Calculated properties

At the PBEsol ΔSCF on r2SCAN+rVV10 geometries level, an O atom (in Cl2HMoO2; bonded to Mo) of reacted MoO2Cl2 (split into Cl2MoO (on H and Si) and O (on Si)) on hydrogen-passivated Si(111) surface with one H per outermost Si atom (coverage 0.87 per nm²) (remark: not checked against measurements; other products may be lower; less sure, as electrons probably drifted into a level that the hole pulls down) shows an O 1s BE shift (reference: O attached to Mo in MoO2Cl2 vapor) of -2.65 eV.